Task: estimate the HISS result for V_In–2H complex near the interface of a-Al$_{2}$O$_{3}$ on a-In$_{3}$GaZn$_{2}$O$_{8}$ (depth in a-In$_{3}$GaZn$_{2}$O$_{8}$ = 2.3 Å, relative to interface 1) (remark: one site in one model; a metastable level in HSE06; the glass itself may hold the carrier; the same calculation in HSE06 missed its lab check).
Answer: E$_{t}$ − E$_{v}$ (+1/0), a-In$_{3}$GaZn$_{2}$O$_{8}$ 3.04 eV

Q: What does HSE06-D3(BJ) on r2SCAN+rVV10 geometries give for one He atom on free-standing pristine monolayer h-BN (remark: r2SCAN+rVV10 missed its lab check on the few such cases measured; partly strain, at r2SCAN+rVV10's lattice constant)?
A: The permeation transition-state energy relative to the gas phase is 9.12 eV and the translocation barrier measured from the physisorption minimum is 9.14 eV.

Task: estimate the r2SCAN+rVV10//rev-vdW-DF2 result for CCN adspecies on the Si termination of tetragonal WSi$_{2}$(112) (remark: the same calculation in rev-vdW-DF2 missed its lab check).
Answer: formation energy relative to CH$_{4}$(g), NH$_{3}$(g) and H$_{2}$(g) 3.91 eV

Task: estimate the r2SCAN-D4/SMD//B3LYP-D4 result for the wet-chemical oxidation of SiGe by aqueous H$_{2}$O$_{2}$ as modeled at the Si-Si bond of the SiH(GeH$_{3}$)$_{2}$-SiH$_{3}$ cluster (3 additional explicit water molecules, 1 M etchant, single-step oxidation) (remark: this method missed its lab check).
Answer: Gibbs free energy of association of the separated reactants into the reactant complex at 25 °C 29.7 kJ mol⁻¹, Gibbs energy of the transition state relative to the separated reactants (2 Si-O bonds form, Si-Si breaks, O-O breaks and 4 H transfers, 25 °C) 88.8 kJ/mol and ΔG of the product complex vs. separated reactants (25 °C) -443.9 kJ mol⁻¹

Q: What does HISS give for a V$_{N}$-Ge$_{Si}$ pair in β-Si$_{3}$N$_{4}$ (N site, CN = 3 (Si), d$_{avg}$ = 1.74 Å, M = 1 μB (q = -2), 0 μB (q = -3), metastable at q = -3) (remark: such barriers missed their lab check, and real ones can be far lower)?
A: The classical electron trapping barrier from configuration-coordinate potential energy curves, defect charge -2 before capture is 0.00 eV and the Marcus activation energy for electron capture by the defect in charge state -2 is 0.00 eV.

Q: What does a collision-limit estimate on ωB97M(2)//PBE0-D3(BJ) give for the gas-phase reaction GeMe3(SMe) → GeMe3 + SMe (remark: not checked against measurements)?
A: The log10 of an upper bound on the high-pressure rate constant in s⁻¹ at 200 °C is -18.3, the log10 of an upper bound on the high-pressure rate constant in s⁻¹ at 300 °C is -11.9 and the log10 of an upper bound on the high-pressure rate constant in s⁻¹ at 400 °C is -7.4.

Q: What does r2SCAN+rVV10 give for TiO$_{2}$ in the rutile structure with Sc on 1 of the Ti sites and Li on 1 of the interstitial sites in 8 formula units (lowest-energy arrangement identified, zero stress, space group P1, ideal rutile cell setting with a ≤ b) (remark: not checked against measurements; functionals disagree on whether it's polar; undoped rutile TiO2 comes out much too soft; includes local shifts around the defects)?
A: The mean polar off-centring of titanium along the a axis is 0.009 angstrom, the average Ti polar off-centering along b is 0.021 angstrom and the avg. Ti polar shift ∥ c is 0.007 angstrom.

Task: estimate the DFT-PBEsol result for Nb$_{4}$B$_{3}$C$_{2}$ in Cmcm (relaxed using the r2SCAN functional, c the shortest axis and b the longest).
Answer: ballistic conductance per unit area across the (001) plane 0.429 ×10¹⁵ S/m², ballistic conductance per unit area across the (100) plane 0.421 ×10¹⁵ S/m², ballistic conductance per unit area across the (010) plane 0.167 ×10¹⁵ S/m², ballistic conductance per unit area across the (110) plane 0.419 ×10¹⁵ S/m², ballistic conductance per unit area across the (101) plane 0.413 ×10¹⁵ S/m² and ballistic conductance per unit area across the (011) plane 0.428 ×10¹⁵ S/m²

Task: estimate the RPBE result for the Σ21 coincidence site lattice (541)[$\bar{1}$11] symmetric tilt boundary in face-centred cubic Al (remark: the same calculation in r2SCAN missed its lab check).
Answer: GB energy 0.446 J m-2

Task: estimate the r2SCAN+rVV10 result for an isolated slab with 8 metal-atom layers built from bulk ferroelectric Pca21 HfO$_{2}$ in the (101) orientation (polar axis along c, clean surfaces) (remark: not checked against measurements; it may have no barrier to the lower form; only metastable).
Answer: cation sublattice layer spacing L1–L2 (L1 at the positive face of the polarization P) 1.357 angstrom, cation sublattice layer spacing L2–L3 (L1 at the positive face of the polarization P) 2.028 angstrom, cation sublattice layer spacing L3–L4 (L1 at the positive face of the polarization P) 1.761 angstrom, cation sublattice layer spacing L4–L5 (L1 at the positive face of the polarization P) 1.835 angstrom, cation sublattice layer spacing L5–L6 (L1 at the positive face of the polarization P) 1.860 angstrom and cation sublattice layer spacing L6–L7 (L1 at the positive face of the polarization P) 1.941 angstrom

Task: estimate the harmonic transition-state theory on optB88-vdW//rev-vdW-DF2 result for the dissociation of adsorbed Al(CH$_{3}$CH(CH$_{2}$)CH$_{3}$)F into Al(CH$_{3}$CH(CH$_{2}$)CH$_{3}$)* and F* on Al-terminated γ-TiAl(110) (remark: the same calculation in rev-vdW-DF2 missed its lab check on barriers).
Answer: log10 of the forward rate coefficient in s⁻¹ at 200 °C 8.6, log10 of the forward rate coefficient in s⁻¹ at 300 °C 9.4, log10 of the forward rate coefficient in s⁻¹ at 400 °C 9.9 and log10(k$_{rev}$/s⁻¹) at 300 °C, per site at unit coverages 11.9

Task: estimate the B2GP-PLYP-D3(BJ)//ωB97X-D3(BJ) result for the gas-phase dissociation Cu(nacnac)(NH3) → Cu(nacnac) + NH3 (nacnac: N,N'-dimethyl-2,4-pentanediiminato) (remark: not checked against measurements).
Answer: BDE at 0 K 0.72 eV